{"formula": "Cu2Se4SiZn", "sg": "I-4", "xc": "r2SCAN+rVV10", "shear modulus of elasticity [GPa]": 32, "E [GPa]": 83}
{"formula": "Al7NiTiV", "sg": "I4/mmm", "xc": "r2SCAN", "shear modulus of elasticity [GPa]": 93, "E [GPa]": 224}
{"formula": "Fe2PrSi2", "sg": "I4/mmm", "case": "no spin", "xc": "r2SCAN", "shear modulus of elasticity [GPa]": 86.1, "E [GPa]": 210}
{"formula": "F2Na", "sg": "P-1", "xc": "r2SCAN+rVV10", "shear modulus of elasticity [GPa]": 13, "E [GPa]": 33.5}
{"formula": "VS", "sg": "P-6m2", "xc": "PBE", "shear modulus of elasticity [GPa]": 119.1, "E [GPa]": 289}
{"formula": "CrOs4Ti2W", "sg": "I4/mmm", "xc": "r2SCAN", "shear modulus of elasticity [GPa]": 146, "E [GPa]": 375}
{"formula": "BaFRuSb", "sg": "P4/mmm", "xc": "r2SCAN", "shear modulus of elasticity [GPa]": 31, "E [GPa]": 81}
{"formula": "GeNiZr", "sg": "Pnma", "xc": "r2SCAN", "shear modulus of elasticity [GPa]": 90, "E [GPa]": 228}
{"formula": "BMo3", "sg": "Cmcm", "xc": "r2SCAN", "shear modulus of elasticity [GPa]": 118, "E [GPa]": 311}
{"formula": "rocksalt FRb", "sg": "Fm-3m", "xc": "r2SCAN", "shear modulus of elasticity [GPa]": 14, "E [GPa]": 37, "experimental value": "shear modulus 13 GPa (rocksalt), Young's modulus 33.35 GPa (NaCl structure, polycrystal, 298 K, Voigt-Reuss-Hill average of single-crystal constants, from single-crystal elastic constants)"}
{"formula": "B5MgNb2", "sg": "Cmcm", "xc": "PBE", "shear modulus of elasticity [GPa]": 197, "E [GPa]": 461}
{"formula": "ScVRe", "sg": "Imma", "xc": "r2SCAN", "shear modulus of elasticity [GPa]": 40.2, "E [GPa]": 111}